Calculations on SrCaS2 (space group R-3m) with DFT (r2SCAN) yield a calculated density of 3.15 g/cm³, a ΔE vs. competing phases of 13 meV per atom and a cohesive energy Ec of 4.90 eV atom⁻¹.
Calculations on N2O6Sc7 (space group P-1, triclinic) with DFT (r2SCAN) yield a calculated density of 4.20 g/cm³, a ΔE vs. competing phases of 29 meV per atom, a cohesive energy Ec of 6.82 eV atom⁻¹ and a D(EF) of 0.25 per eV per atom.
With DFT (r2SCAN), we obtain for the Ag-Zn-Al compound Ag3Zn2Al (space group P21/m, monoclinic) a calculated density of 8.44 g/cm³, a cohesive energy Ec of 2.56 eV atom⁻¹ and a D(EF) of 0.248 per eV per atom.
Calculations on Lu11CuTa4O28 (space group P1) with r²SCANh yield a calculated density of 9.56 g/cm³.
With DFT (r2SCAN), we obtain for AlBCuN4P (space group I-4, tetragonal) a calculated density of 4.56 g/cm³, a ΔE vs. competing phases of 135 meV per atom and a cohesive energy Ec of 5.30 eV atom⁻¹.
Calculations on the titanium tungsten carbide Ti3WC4 (space group P63/mmc, hexagonal) with DFT (PBEsol) yield a calculated density of 7.86 g/cm³, a ΔE vs. competing phases of 6 meV per atom and a D(EF) of 0.08 per eV per atom.
With DFT (r2SCAN), we obtain for the beryllium tin oxide BeSn3O7 (space group P63, hexagonal) a calculated density of 6.26 g/cm³ and a cohesive energy Ec of 5.00 eV atom⁻¹.
With DFT (r2SCAN), we obtain for Heusler MnRu2Si (space group Fm-3m, cubic) a calculated density of 9.30 g/cm³, a ΔE vs. competing phases of -111 meV per atom, a cohesive energy Ec of 5.69 eV atom⁻¹ and a D(EF) of 0.49 per eV per atom.
With DFT (r2SCAN), we obtain for the Sc-W-Mo compound ScW2Mo (space group P4/nmm, tetragonal) a calculated density of 11.95 g/cm³, a ΔE vs. competing phases of 76 meV per atom, a cohesive energy Ec of 6.33 eV atom⁻¹ and a D(EF) of 0.55 per eV per atom.
Calculations on the scandium vanadium oxide Sc2VO5 (space group P21/m, monoclinic) with r²SCAN+U yield a calculated density of 3.69 g/cm³ and a ΔE vs. competing phases of 47 meV per atom.
Calculations on GeS6Te24Zn29 (space group C2, monoclinic) with HSEsol yield a calculated density of 5.51 g/cm³ and a ΔE vs. competing phases of 43 meV per atom.
With rev-vdW-DF2, we obtain for CTa2Te2 (space group P63mc, hexagonal) a calculated density of 10.68 g/cm³, a ΔE vs. competing phases of 17 meV per atom and a D(EF) of 0.14 per eV per atom.
Calculations on the cesium scandium oxide CsSc3O5 (space group Pmmm, orthorhombic) (NM calculation) with r²SCAN+rVV10 yield a calculated density of 4.41 g/cm³ and a cohesive energy Ec of 6.54 eV atom⁻¹.
With DFT (r2SCAN), we obtain for the palladium sulfide Pd8S (space group R-3m, rhombohedral) a calculated density of 10.28 g/cm³, a ΔE vs. competing phases of 82 meV per atom, a cohesive energy Ec of 4.00 eV atom⁻¹ and a D(EF) of 1.01 per eV per atom.
Calculations on the palladium platinum boride Pd2PtB (space group C2221, orthorhombic) with DFT (r2SCAN) yield a calculated density of 12.96 g/cm³, a ΔE vs. competing phases of 5 meV per atom, a cohesive energy Ec of 5.28 eV atom⁻¹ and a D(EF) of 0.33 per eV per atom.
Calculations on the Sc-Ta-Al compound ScTaAl2 (space group I4/mmm, tetragonal) with DFT (r2SCAN) yield a calculated density of 6.63 g/cm³, a ΔE vs. competing phases of 128 meV per atom, a cohesive energy Ec of 5.10 eV atom⁻¹ and a D(EF) of 0.66 per eV per atom.